Simulation summary

Zn3Cd3B2P2O14 in P1 / DFT-PBEsol / ΔE_mix vs. Cm Zn3BPO7 and Cm Cd3BPO7 -0.799 meV/atom